Computed values

With LAK ΔSCF on r2SCAN geometries, we obtain for an added Ta atom (bonded to 6 O at 1.86 to 2.35 Å and 1 N at 2.17 Å; 2.4 Å into the amorphous Al2O3 from the electrode's outer plane) at Ta on Al's site (2.4 Å into the amorphous Al2O3 from the electrode's outer plane) in a stack of TaN(001)/a-Al2O3/TaN(001) stack with 4.8 extra O atoms per nm² (remark: atoms' shifts narrowly missed their lab check; one small model of the interface; the stack has a lower, rebuilt form; a final state screened by an electron from the metal, up to 1 eV under the poorly screened one) a difference of the Ta 4f binding energy from that of gaseous TaF5 (the solid's counted from the Fermi level, and the gas's from the vacuum level) of -9.63 eV and a core-level Ta 4f binding-energy shift (relative to the mean line inside the electrode without the defect) of 2.02 eV.